Formula, System, Theory, Remark, Average initial-state O 1s core-level binding energy shift relative to the same atoms in the defect-free structure [eV]
amorphous InGaZnO4 of low density (5.53 g/cm³), "11 O atoms (those within 4 Å of the defect) at an O vacancy (charge +2; the missing O was bonded to 1 In and 2 Ga; nearest metals In at 2.3 Å, Ga at 2.5 Å, Zn at 2.9 Å, Ga at 3.1 Å and Ga at 3.5 Å)", r²SCAN, "not checked against measurements; a learned potential made the glass; without the cell's charged background, about 0.2 eV higher per unit of positive charge", 0.13